Simulation summary

* ZrCl4 on Si(111) terminated by one H atom per surface Si atom, coverage 0.87 per nm², intact: RPA@PBEsol//r²SCAN+rVV10 (remark: not checked against measurements) ΔE_ads (negative means binding) -0.31 eV
* Ti(OiPr)4 adsorbed on fluorinated wurtzite ZnO(10-10), with 11.9 F per nm², coverage 0.50 per nm², intact: rev-vdW-DF2//r²SCAN+rVV10 (remark: not checked against measurements; the surface is metastable, as it has a lower form; a bond of the surface opens) ΔE_ads (negative means binding) -1.96 eV
* H2O adsorbed on fluorinated bixbyite In2O3(111) with 3.4 bridging F per nm², coverage 0.56 per nm², intact: rev-vdW-DF2//r²SCAN+rVV10 (remark: not checked against measurements) ΔE_ads (negative means binding) -1.05 eV
* Ru(cymene)(tmm) adsorbed on Ru(0001) precovered with 10.1 H per nm², 1.59 nm² cell, cymene: p-cymene, tmm: trimethylenemethane: rev-vdW-DF2 (remark: this method missed its lab check on clean surfaces; the search may have missed a lower arrangement of the layer) binding energy to the surface (negative if bound) -1.22 eV, weakening of adsorption relative to the clean surface (positive if weaker) 0.57 eV
* O3 adsorbed on bare InP(110), coverage 0.68 per nm², intact: rev-vdW-DF2//r²SCAN+rVV10 (remark: the same calculation in r2SCAN+rVV10 missed its lab check; at best metastable, as a reacted form is lower in r2SCAN+rVV10) ΔE_ads (negative means binding) -1.21 eV
* ZnEt2 adsorbed on Ge(100)-(2×1), with one Cl on each dimer atom, coverage 0.78 per nm², intact: ωB97M-V//r²SCAN+rVV10 (remark: not checked against measurements; at best metastable, as a reacted form is lower in r2SCAN+rVV10) ΔE_ads (negative means binding) -0.41 eV
* Al(N(CH3)2)2Br adsorbed on Al-terminated Al3Ta(110): r²SCAN+rVV10//rev-vdW-DF2 (remark: the same calculation in rev-vdW-DF2 missed its lab check) binding energy to the surface (negative if bound) -3.35 eV, ΔE_f (vs. Al(s), HBr(g), CH4(g), NH3(g), H2(g)) -0.71 eV
* cyclic C(O)CH2CHCHCHCHCHCH adsorbed on the Cu(111) surface: RPBE//rev-vdW-DF2 (remark: the same calculation in rev-vdW-DF2 missed its lab check) binding energy to the surface (negative if bound) 0.99 eV, formation energy referenced to gas-phase H2O, CH4 and H2 12.58 eV
* MeOH adsorbed on fluorinated rutile SnO2(110), with 4.7 terminal F and 4.7 bridging F per nm², coverage 0.78 per nm², intact: HSE06-D3//r²SCAN+rVV10 (remark: not checked against measurements; depends on the slab's thickness) ΔE_ads (negative means binding) -0.72 eV
* NEt3 adsorbed on amorphous SiO2 with 4.1 OH per nm², coverage 0.69 per nm², intact: ωB97M-V//r²SCAN+rVV10 (remark: the same calculation in r2SCAN+rVV10 missed its lab check; one small patch, and a learned potential made the glass; the surface is metastable, as it has a lower form; at best metastable, as a reacted form is lower in r2SCAN+rVV10) ΔE_ads (negative means binding) -0.98 eV
* SiH2I2 adsorbed on Ni/Si-terminated NiSi(010) (axes b < a < c): r²SCAN+rVV10//rev-vdW-DF2 (remark: the same calculation in rev-vdW-DF2 missed its lab check; some starts fell apart, so it may be short-lived) binding energy to the surface (negative if bound) -1.48 eV, formation energy referenced to gas-phase HI, SiH4 and H2 -2.89 eV
* MeCpH adsorbed on Rh(211), MeCpH: 1-methylcyclopentadiene: optB88-vdW//rev-vdW-DF2 (remark: the same calculation in rev-vdW-DF2 missed its lab check) binding energy to the surface (negative if bound) -2.83 eV, formation energy relative to CH4(g) and H2(g) 3.62 eV
* SiCl(CH3)3 adsorbed on W(110): r²SCAN+rVV10//rev-vdW-DF2 (remark: the same calculation in rev-vdW-DF2 missed its lab check) binding energy to the surface (negative if bound) -0.79 eV, formation energy relative to CH4(g), SiH4(g), HCl(g) and H2(g) -1.14 eV
* TaCl5 on hydroxylated α-Al2O3(0001) with 15.3 bridging OH per nm², coverage 0.73 per nm², intact: r²SCAN+rVV10 (remark: not checked against measurements; a bond of the surface opens) ΔE_ads (negative means binding) -1.41 eV
* CO on Si-terminated Mo5Si3(110): RPBE//rev-vdW-DF2 (remark: the same calculation in rev-vdW-DF2 missed its lab check) binding energy to the surface (negative if bound) -1.22 eV, formation energy referenced to gas-phase CH4, H2O and H2 1.50 eV
* Si2H6 adsorbed on amorphous HfO2 with 6.7 OH per nm², coverage 0.84 per nm², intact: rev-vdW-DF2//r²SCAN+rVV10 (remark: not checked against measurements; one small patch, and a learned potential made the glass) ΔE_ads (negative means binding) -0.50 eV
* EtSH adsorbed on hydroxylated hexagonal La2O3(0001), with 10.0 OH per nm², coverage 0.83 per nm², intact: RPBE-D3//r²SCAN+rVV10 (remark: not checked against measurements; one of several forms of this termination; the surface is metastable, as it has a lower form; at best metastable, as a reacted form is lower in r2SCAN+rVV10) ΔE_ads (negative means binding) -0.54 eV
* ZrCl4 on β-Si3N4(0001) with surface coverages of 6.0 NH2/nm² and 6.0 NH/nm², coverage 0.67 per nm², intact: HSE06-D3//r²SCAN+rVV10 (remark: not checked against measurements) ΔE_ads (negative means binding) -1.51 eV
* CH3CH2OH adsorbed on Ir(111): optB88-vdW//rev-vdW-DF2 (remark: the same calculation in rev-vdW-DF2 missed its lab check) binding energy to the surface (negative if bound) -0.83 eV, formation energy referenced to gas-phase CH4, H2O and H2 0.82 eV
* BCl3/α-MoO3(010) (clean surface), coverage 0.77 per nm², intact: r²SCAN+rVV10 (remark: not checked against measurements) ΔE_ads (negative means binding) -0.31 eV
* CHF3 on free-standing single-layer h-BN, coverage 0.74 per nm², intact: HSE06-D3//r²SCAN+rVV10 (remark: not checked against measurements) ΔE_ads (negative means binding) -0.16 eV
* SiMe3F adsorbed on hydroxylated anatase TiO2(001), with 4.7 terminal OH per nm², coverage 0.78 per nm², intact: ωB97M-V//r²SCAN+rVV10 (remark: not checked against measurements; the real surface's reconstruction is left out) ΔE_ads (negative means binding) -0.63 eV
* H2O adsorbed on diamond(111), with one H on each top C atom, coverage 1.14 per nm², intact: r²SCAN+rVV10 (remark: not checked against measurements) ΔE_ads (negative means binding) -0.13 eV
* Br(ads) on tetragonal WSi2(112), Si-terminated: optB88-vdW//rev-vdW-DF2 (remark: the same calculation in rev-vdW-DF2 missed its lab check) binding energy to the surface (negative if bound) -3.29 eV, formation energy relative to HBr(g) and H2(g) -1.66 eV